Calculated properties

Ba2AgIn4Sn3 (space group P-4m2) was studied in r2SCAN, where its width of hyperbolic range equals 0.00 eV and its mean interband ε2 from 800 to 2500 nm equals 35.

Within r2SCAN, Rh₂Nb₅Ta₄ (space group C2/m, monoclinic) is found to have a width of hyperbolic range of 0.00 eV and a mean interband ε2 from 800 to 2500 nm of 70.

Within r2SCAN, AlAg₄Mg (space group Amm2, orthorhombic) is found to have a width of hyperbolic range of 0.00 eV and a mean interband ε2 from 800 to 2500 nm of 20.

Within r2SCAN, PbPd₂Lu₂ (space group P4/mbm, tetragonal) is found to have a width of hyperbolic range of 0.00 eV and a mean interband ε2 from 800 to 2500 nm of 36.

LaAg3Zn2 (space group Cmcm) was studied in r2SCAN, where its width of hyperbolic range equals 0.00 eV and its mean interband ε2 from 800 to 2500 nm equals 47.

Within r2SCAN, In₃La₂Ge₃ (space group Pmmm, orthorhombic) is found to have a width of hyperbolic range of 0.00 eV and a mean interband ε2 from 800 to 2500 nm of 47.

In₅YLa₄ (space group P4/mmm, tetragonal) was studied in r2SCAN, where its width of hyperbolic range equals 0.00 eV and its mean interband ε2 from 800 to 2500 nm equals 40.

GaZr₅ (space group P6̄2m, hexagonal) was studied in r2SCAN, where its width of hyperbolic range equals 0.00 eV and its mean interband ε2 from 800 to 2500 nm equals 54.

Pt₃B (space group Imm2, orthorhombic) was studied in r2SCAN, where its width of hyperbolic range equals 0.00 eV and its mean interband ε2 from 800 to 2500 nm equals 39.

Within r2SCAN+rVV10, Al₅La₁₀Br₄ (space group I4/mcm, tetragonal) is found to have a width of hyperbolic range of 0.00 eV and a mean interband ε2 from 800 to 2500 nm of 30.

NiY₂Si (space group Amm2, orthorhombic) was studied in r2SCAN, where its width of hyperbolic range equals 0.00 eV and its mean interband ε2 from 800 to 2500 nm equals 36.

Ga₃CuSr (space group I4mm, tetragonal) was studied in r2SCAN, where its width of hyperbolic range equals 0.00 eV and its mean interband ε2 from 800 to 2500 nm equals 23.

Within r2SCAN, Ga₅Mg₄Sc (space group P4/mmm, tetragonal) is found to have a width of hyperbolic range of 0.00 eV and a mean interband ε2 from 800 to 2500 nm of 68.

RbNaTl4 (space group P6/mmm) was studied in r2SCAN, where its width of hyperbolic range equals 0.61 eV and its mean interband ε2 from 800 to 2500 nm equals 22.

Within r2SCAN, Fe₂MoV (space group P4/mmm, tetragonal) is found to have a width of hyperbolic range of 0.00 eV and a mean interband ε2 from 800 to 2500 nm of 43.

SrAg2As2 (space group I4/mmm) was studied in r2SCAN, where its width of hyperbolic range equals 0.00 eV and its mean interband ε2 from 800 to 2500 nm equals 15.

InZr₂Hf₃ (space group Cmmm, orthorhombic) was studied in r2SCAN, where its width of hyperbolic range equals 0.00 eV and its mean interband ε2 from 800 to 2500 nm equals 45.

Within r2SCAN, Al₅Ag₃Ba₂ (space group Ibam, orthorhombic) is found to have a width of hyperbolic range of 0.00 eV and a mean interband ε2 from 800 to 2500 nm of 39.

Within r2SCAN+rVV10, Y6Sb2PTe3 (space group C2/m) is found to have a width of hyperbolic range of 0.00 eV and a mean interband ε2 from 800 to 2500 nm of 14.

Ir₃Ni₅ (space group P4/mmm, tetragonal) was studied in r2SCAN, where its width of hyperbolic range equals 0.00 eV and its mean interband ε2 from 800 to 2500 nm equals 72.

GaPt₄Sr₂Sb₃ (space group P4̄m2, tetragonal) was studied in r2SCAN, where its width of hyperbolic range equals 0.00 eV and its mean interband ε2 from 800 to 2500 nm equals 26.

Within r2SCAN, Al₆Ga₂Sc (space group C2/m, monoclinic) is found to have a width of hyperbolic range of 0.00 eV and a mean interband ε2 from 800 to 2500 nm of 87.

CaMg3Ag2 (space group P6/mmm) was studied in r2SCAN, where its width of hyperbolic range equals 0.00 eV and its mean interband ε2 from 800 to 2500 nm equals 34.

Cu₂Ir₇La₃ (space group R3̄m, rhombohedral) was studied in r2SCAN, where its width of hyperbolic range equals 0.00 eV and its mean interband ε2 from 800 to 2500 nm equals 59.